TM gives Ca2HgNBi in P4/mmm a theoretical energy gap of 0.00 eV.